{"compound": "clean W(110) surface", "system": "reaction C6H9* + H2O → hexyne + OH* at a full inhibitor layer of 3-hexyne (bound by hexyne → C6H9* + ½ H2; 3.4 per nm²), surface cell area 1.48 nm², p = 10 Pa", "method": "transition-state theory on r2SCAN+rVV10", "remark": "this method missed its lab check on layers' densities and losses; the loss may only thin the layer", "log10 of the site-normalised net rate (s⁻¹) at 150 °C, parallel reactions not considered": -21.1, "log10 of the site-normalised net rate (s⁻¹) at 250 °C, parallel reactions not considered": -15.1, "log10 of the site-normalised net rate (s⁻¹) at 350 °C, parallel reactions not considered": -11.4, "log10 of the site-normalised net rate (s⁻¹) at 450 °C, parallel reactions not considered": -8.8}
{"compound": "amorphous Si3N4 surface with 4.3 NH2 nm⁻² and 4.3 NH nm⁻²", "system": "reaction Mo(CO)6 → MoC6O6(NH2)* (in which the surface's Si-N bond parts, with what it took from the surface in brackets) at a full inhibitor layer of methanesulfonic acid (bound by MeSO3H + NH2* → CH3SO3* + NH3; 3.4 per nm²), less one molecule per cell,, surface cell area 1.16 nm², p = 10 Pa", "method": "transition-state theory on r2SCAN+rVV10", "remark": "not checked against measurements; its edge-sharing tetrahedra may be unusually reactive; one patch of a glass that a learned potential made; the product can fall back, so it assumes a further step that takes 1 s; the slab has a lower form; with estimated vibrations", "log10 of the site-normalised net rate (s⁻¹) at 150 °C, parallel reactions not considered": -17.4, "log10 of the site-normalised net rate (s⁻¹) at 250 °C, parallel reactions not considered": -15.6, "log10 of the site-normalised net rate (s⁻¹) at 350 °C, parallel reactions not considered": -15.2}
{"compound": "clean Ru(0001) surface", "system": "reaction HfCp(NMe2)3 → Hf(C5H5)(NMe2)2* + NMe2* (HfCp(NMe2)3 = (cyclopentadienyl)tris(dimethylamido)hafnium) at a full inhibitor layer of thiophene (bound by thiophene → C4H4S*; 2.5 per nm²), less one molecule per cell,, surface cell area 1.57 nm², p = 10 Pa", "method": "transition-state theory on r2SCAN+rVV10", "remark": "not checked against measurements; no saddle was found; the product can fall back, so it assumes a further step that takes 1 s; the products lie above the transition state; with estimated vibrations", "log10 of the site-normalised net rate (s⁻¹) at 150 °C, parallel reactions not considered": -15.0, "log10 of the site-normalised net rate (s⁻¹) at 250 °C, parallel reactions not considered": -16.0, "log10 of the site-normalised net rate (s⁻¹) at 350 °C, parallel reactions not considered": -16.7}
{"compound": "amorphous TiO2 surface bearing 4.1 OH groups per nm²", "system": "reaction O-H* + Ti(NMe2)4 → O-Ti(NMe2)3* + HNMe2 (Ti(NMe2)4 = tetrakis(dimethylamido)titanium) at a full inhibitor layer of butanethiol (bound by BuSH + OH* → C4H9S* + H2O; 2.7 per nm²), surface cell area 1.46 nm², p = 10 Pa", "method": "transition-state theory on HSE06-D3(BJ)//r2SCAN+rVV10", "remark": "not checked against measurements; a lower path may exist; a surface atom is drawn up, over an unknown barrier; from a constrained structure, not a true saddle; one patch of a glass that a learned potential made; the separated products may be too high; the top may be a constrained point on the way into the layer; with estimated vibrations", "log10 of the site-normalised net rate (s⁻¹) at 150 °C, parallel reactions not considered": -3.2, "log10 of the site-normalised net rate (s⁻¹) at 250 °C, parallel reactions not considered": -4.0, "log10 of the site-normalised net rate (s⁻¹) at 350 °C, parallel reactions not considered": -4.5}
{"compound": "clean Cu(111) surface", "system": "reaction BuPO3H2 → O2P(OH)Bu* + H* (by O-H scission; BuPO3H2 = butylphosphonic acid), surface cell area 1.48 nm², p = 10 Pa", "method": "transition-state theory on r2SCAN+rVV10", "remark": "this method missed its lab check on sticking probabilities; assumes that the H is carried off", "log10 of the site-normalised net rate (s⁻¹) at 150 °C, parallel reactions not considered": 4.3, "log10 of the site-normalised net rate (s⁻¹) at 250 °C, parallel reactions not considered": 4.3, "log10 of the site-normalised net rate (s⁻¹) at 350 °C, parallel reactions not considered": 4.2, "log10 of the site-normalised net rate (s⁻¹) at 450 °C, parallel reactions not considered": 4.1}
{"compound": "amorphous SiO2 surface bearing 4.1 OH groups per nm²", "system": "reaction [C2F3O2]* + HfCl4 → Cl* + [C2F3O2]HfCl3 at a full inhibitor layer of CF3COOH (bound by CF3COOH + OH* → C2O2F3* + H2O; 3.4 per nm²), surface cell area 1.45 nm², p = 10 Pa", "method": "transition-state theory on rev-vdW-DF2//r2SCAN+rVV10", "remark": "not checked against measurements; an unconfirmed saddle; one patch of a glass that a learned potential made; the slab has a lower form; with estimated vibrations", "log10 of the site-normalised net rate (s⁻¹) at 150 °C, parallel reactions not considered": -9.7, "log10 of the site-normalised net rate (s⁻¹) at 250 °C, parallel reactions not considered": -8.0, "log10 of the site-normalised net rate (s⁻¹) at 350 °C, parallel reactions not considered": -6.9}
{"compound": "amorphous Al2O3 with 7.2 OH per nm²", "system": "reaction O-[C4H11Si]* + MoCl5 → O-MoCl4* + [C4H11Si]Cl at a full inhibitor layer of butylsilane (bound by SiH3(nBu) + H* → SiC4H11* + H2; 2.7 per nm²), 1.11 nm² cell, gas at 10 Pa", "method": "transition-state theory on r2SCAN+rVV10", "remark": "not checked against measurements; an unconfirmed saddle; one patch of a glass that a learned potential made; the separated products may be too high; the slab has a lower form; with estimated vibrations", "log10 of the site-normalised net rate (s⁻¹) at 250 °C, parallel reactions not considered": 1.4, "log10 of the site-normalised net rate (s⁻¹) at 400 °C, parallel reactions not considered": 0.7, "log10 of the site-normalised net rate (s⁻¹) at 550 °C, parallel reactions not considered": 0.3}
{"compound": "amorphous HfO2 surface bearing 6.7 OH groups per nm²", "system": "reaction C4H9S* → C4H8 + S* + H* at a full inhibitor layer of butanethiol (bound by BuSH + OH* → C4H9S* + H2O; 3.3 per nm²), 1.19 nm² periodic slab model", "method": "transition-state theory on r2SCAN+rVV10", "remark": "this method missed its lab check on layers' densities and losses; one patch of a glass that a learned potential made; with estimated vibrations", "log10 of the site-normalised net rate (s⁻¹) at 150 °C, parallel reactions not considered": -10.5, "log10 of the site-normalised net rate (s⁻¹) at 250 °C, parallel reactions not considered": -6.1, "log10 of the site-normalised net rate (s⁻¹) at 350 °C, parallel reactions not considered": -3.1, "log10 of the site-normalised net rate (s⁻¹) at 450 °C, parallel reactions not considered": -0.9}
{"compound": "bare (100) face of TiN", "system": "reaction TiI4 → TiI3* + I*, surface cell area 1.16 nm², p = 10 Pa", "method": "transition-state theory on optB88-vdW//r2SCAN+rVV10", "remark": "r2SCAN+rVV10 missed its lab check on sticking probabilities; the product can fall back, so it assumes a further step that takes 1 s", "log10 of the site-normalised net rate (s⁻¹) at 150 °C, parallel reactions not considered": -7.1, "log10 of the site-normalised net rate (s⁻¹) at 250 °C, parallel reactions not considered": -5.6, "log10 of the site-normalised net rate (s⁻¹) at 350 °C, parallel reactions not considered": -4.6, "log10 of the site-normalised net rate (s⁻¹) at 450 °C, parallel reactions not considered": -3.8}
{"compound": "dimerized Si(100)-(2×1) slab bearing one OH per dimer along one side of the row and one H per dimer along the other", "system": "reaction Mo(CO)6 → Mo(CO)5* + CO, surface cell area 1.18 nm², p = 10 Pa", "method": "transition-state theory on r2SCAN+rVV10", "remark": "this method missed its lab check on sticking probabilities", "log10 of the site-normalised net rate (s⁻¹) at 150 °C, parallel reactions not considered": -10.9, "log10 of the site-normalised net rate (s⁻¹) at 250 °C, parallel reactions not considered": -8.9, "log10 of the site-normalised net rate (s⁻¹) at 350 °C, parallel reactions not considered": -7.5, "log10 of the site-normalised net rate (s⁻¹) at 450 °C, parallel reactions not considered": -6.5}